- rhombohedral Ir<sub>2</sub>CoAl<sub>4</sub> (R-3m), neutral Al vacancy (V<sub>Al</sub>) (11-fold site), 28-atom cell, from the pure elements: HSE (remark: doubtful: it includes the strain energy of another functional's geometry) formation energy E<sub>f</sub> 3.91 eV
- orthorhombic Na<sub>2</sub>HgBr<sub>4</sub> (Cmmm), neutral Hg vacancy (V<sub>Hg</sub>), 28-atom cell, from the pure elements: GGA-PBEsol formation energy E<sub>f</sub> 3.24 eV
- NaBaGaF6 (P312), neutral O interstitial, 27-atom cell, from the pure elements: GGA-PBEsol formation energy E<sub>f</sub> 2.22 eV
- tetragonal ordered Mg<sub>0.4</sub>Zn<sub>0.6</sub>Te (I-4m2), neutral Zn vacancy (V<sub>Zn</sub>) (site 1 of 2), 30-atom cell, from the pure elements: HSE (remark: doubtful: it includes the strain energy of another functional's geometry) formation energy E<sub>f</sub> 3.66 eV
- tetragonal Rh<sub>2</sub>ZnIn<sub>5</sub> (P4<sub>2</sub>/m), neutral In vacancy (V<sub>In</sub>) (2-fold site), 32-atom cell, from the pure elements: GGA-PBEsol formation energy E<sub>f</sub> 1.54 eV
- trigonal TiWCN (P3), neutral W vacancy (V<sub>W</sub>) (next to 3 C and 3 N), 36-atom cell, from the pure elements: HSE (remark: doubtful: it includes the strain energy of another functional's geometry) formation energy E<sub>f</sub> 6.55 eV
- tetragonal ordered Sc<sub>3</sub>In<sub>0.5</sub>Ga<sub>0.5</sub> (P4/mmm), neutral Sc vacancy (V<sub>Sc</sub>) (next to 4 In and 8 Sc), 32-atom cell, from the pure elements: r²SCAN formation energy E<sub>f</sub> 1.39 eV
- monoclinic IrInO<sub>4</sub> (P2/c), neutral In vacancy (V<sub>In</sub>), 24-atom cell, from the pure elements: r²SCAN (remark: doubtful) formation energy E<sub>f</sub> 5.38 eV
- orthorhombic WMo<sub>3</sub>S<sub>4</sub>Te<sub>4</sub> (Pmm2), neutral Te vacancy (V<sub>Te</sub>) (next to 3 Mo), 24-atom cell, from the pure elements: vdW-DF2 (remark: doubtful: it includes the strain energy of another functional's geometry) formation energy E<sub>f</sub> 1.32 eV
- monoclinic MgAl<sub>4</sub>O<sub>7</sub> (C2/c), neutral Mg vacancy (V<sub>Mg</sub>), 48-atom cell, from the pure elements: SevenNet-0+D3(BJ) (machine-learned potential) formation energy E<sub>f</sub> 9.40 eV
- monoclinic La<sub>2</sub>Pd<sub>6</sub>BSn (C2/m), neutral Kr at an interstitial site (Kr<sub>i</sub>), 30-atom cell, from the pure elements: r²SCAN formation energy E<sub>f</sub> 4.09 eV
- Nb6WPt (I4/mmm), neutral Nb-on-Pt antisite, 32-atom cell, from the pure elements: HSE (remark: doubtful: it includes the strain energy of another functional's geometry) formation energy E<sub>f</sub> 0.88 eV
- monoclinic Hf<sub>6</sub>NbC<sub>4</sub>N<sub>3</sub> (Cm), neutral antisite N on the C sublattice (N<sub>C</sub>) (site 1 of 4), 42-atom cell, from the pure elements: r²SCAN (remark: doubtful: it includes the strain energy of another functional's geometry) formation energy E<sub>f</sub> -1.94 eV
- orthorhombic Mn<sub>2</sub>FeGe<sub>3</sub> (Cmmm), neutral antisite Ge on the Fe sublattice (Ge<sub>Fe</sub>), 36-atom cell, from the pure elements: LDA (remark: doubtful: it includes the strain energy of another functional's geometry) formation energy E<sub>f</sub> 1.81 eV
- tetragonal Sr<sub>2</sub>Zn<sub>4</sub>AlGe<sub>3</sub> (P-4m2), neutral Ge vacancy (V<sub>Ge</sub>) (4-fold site), 30-atom cell, from the pure elements: HSE (remark: doubtful: it includes the strain energy of another functional's geometry) formation energy E<sub>f</sub> 1.24 eV
- Sr2NiH5 (I4mm), neutral Sr vacancy, 32-atom cell, from the pure elements: PET-OMat-S (machine-learned potential) formation energy E<sub>f</sub> 1.56 eV